1. dissociative electron capture by gaseous BBrI₂ to give BBrI⁻ and atomic iodine: B2GP-PLYP-D3(BJ)//ωB97X-D3(BJ) (remark: not checked against measurements) E_th (thermochemical, 0 K) 1.72 eV
2. the gas-phase dissociative ionization e⁻ + InMe2(OSiH3) → InMe(OSiH3) + CH3⁺ + 2 e⁻: ωB97M-V//ωB97X-D3(BJ) (remark: not checked against measurements) E_th (thermochemical, 0 K) 12.42 eV